Calculated properties

With r²SCAN, we obtain for Mg2PtHg (Fm-3m) a volume of 17 Å3/atom.